First-principles data

According to r2SCAN+rVV10, C$_{13}$H$_{16}$ClNOS [P$\bar{1}$, triclinic] has a Bader partial charge averaged over C sites of 0.08 e, a Bader partial charge averaged over H sites of 0.11 e, a Bader partial charge averaged over O sites of -1.19 e, a Bader partial charge averaged over N sites of -1.32 e, a Bader partial charge averaged over S sites of 0.57 e and a Bader partial charge averaged over Cl sites of -0.76 e. According to r2SCAN+rVV10, Ba$_3$Zn$_2$Sb$_2$As$_2$ [C2/m, monoclinic] has a K$_0$ of 40 GPa.